First-principles data

Crystal  Space group  System  Functional  Result
MnSn2Te4  No. 166  -  r²SCAN+rVV10  magnetic moment 0.0 μB/atom
(103)-oriented Te5O4F22 surface  No. 88  -  r²SCAN+rVV10  specific surface energy 0.1 J/m2
WPd7  I4/mmm  (112) surface  DFT (PBEsol)  workfunction 4.9 eV
Zr6ON5  No. 12  -  r²SCANh  atomic volume 12 Å³/atom